First-principles data

r²SCAN ΔSCF on r²SCAN+rVV10 geometries gives bare amorphous InGaZnO4 (remark: its lab check passed, but had no case like this; one small patch, and a learned potential made the glass; its calibration, in a metal, may not carry over) an In 3d5/2 binding energy (interior line, about 5 Å deep, referenced to the vacuum level, calibrated to one measured line) of 450.38 eV, a Ga 2p3/2 binding energy (interior line, about 5 Å deep, referenced to the vacuum level, calibrated to one measured line) of 1123.01 eV and a Zn 2p3/2 binding energy (interior line, about 5 Å deep, referenced to the vacuum level, calibrated to one measured line) of 1027.16 eV.
PBEsol ΔSCF on r²SCAN+rVV10 geometries gives an In atom (bonded to 3 C, and to N of the surface) of intact adsorbed InMe3 on a-Si$_3$N$_4$ with 4.3 NH$_2$/nm² and 4.3 NH/nm² (coverage 0.86 per nm²) (remark: its lab check passed, but had no case like this; one small patch, and a learned potential made the glass; the surface is metastable, as it has a lower form; its calibration, in a metal, may not carry over; at best metastable, as a reacted form is lower) an In 3d5/2 binding energy (referenced to the vacuum level of the adsorbate-free surface, calibrated to one measured line) of 447.85 eV.
HSE06 ΔSCF on r²SCAN+rVV10 geometries predicts that a surface In atom (bonded to 5 O; 1.5 Å below the adsorbate-free surface's top heavy atom) beside the adsorbed product of the step O-H* + HfCl4 → O-HfCl3* + HCl on hydroxylated bixbyite In2O3(111), with 3.4 bridging OH per nm² (coverage 0.56 per nm²) (remark: its lab check passed, but had no case like this; its calibration, in a metal, may not carry over; the product may have lower forms) has an In 3d5/2 binding energy (referenced to the vacuum level of the adsorbate-free surface, calibrated to one measured line) of 448.80 eV.
HSE06 ΔSCF on r²SCAN+rVV10 geometries predicts that an In atom (in CH4InO; bonded to O and C, and to 2 O of the surface) of the adsorbed product of the step O-InMe2* + H2O → O-InMe(OH)* + CH4 (earlier: InMe3 binds at O-H and loses Me as CH4) on OH-terminated α-cristobalite SiO$_2$(101) bearing 4.9 single Si–OH groups per square nanometer (coverage 0.61 per nm²) (remark: its lab check passed, but had no case like this; its calibration, in a metal, may not carry over; the product may have lower forms) has an In 3d5/2 binding energy (referenced to the vacuum level of the adsorbate-free surface, calibrated to one measured line) of 451.14 eV.
HSE06 ΔSCF on r²SCAN+rVV10 geometries predicts that a surface In atom (bonded to 3 P, and to Cl of the adsorbate; 0.2 Å below the adsorbate-free surface's top heavy atom) beside reacted Cl2 (split into Cl (on In) and Cl (on P)) on clean (110) surface of InP (coverage 0.68 per nm²) (remark: its lab check passed, but had no case like this; its calibration, in a metal, may not carry over; other products may be lower) has an In 3d5/2 binding energy (referenced to the vacuum level of the adsorbate-free surface, calibrated to one measured line) of 449.19 eV.